Simulation summary

When MgO6Zn5 (C2/m) is calculated with HSE, the theoretical band gap is 3.12 eV.